{"compound": "step from cyclo[C(CCH)CHCHCHCHCH]* and O* (initial state) to cyclo[C(CCH)CCHCHCHCH]* and OH* (final state) on the Mo(110) facet", "method": "RPBE//rev-vdW-DF2", "energy barrier measured from the isolated adsorbed reactants [eV]": 1.83}
{"compound": "reaction Ru(hfac)* + O* → Ru(CF3C(O)CC(CF3)O)* + OH* on Ru(0001)", "system": "hfac: hexafluoroacetylacetonate", "method": "r2SCAN+rVV10//rev-vdW-DF2", "remark": "the same calculation in rev-vdW-DF2 missed its lab check; the barrier may be far too high, as the path may not begin at the reactant's lowest pose", "energy barrier measured from the isolated adsorbed reactants [eV]": 1.73}